First-principles data

## monazite-type lanthanum arsenate in P2₁/c, (100) surface
r²SCAN results
surface energy: 0.65 J/m2

## ZnIr₂S₄ in Pnma, (101) surface
r²SCAN results
surface energy: 0.83 J/m2

## Rh₂TiSn in I4/mmm, (111) surface
r²SCAN results
surface energy: 1.78 J/m2

## KCr3Ir2S8 in C2/m, (010) surface
r²SCAN results
surface energy: 1.12 J/m2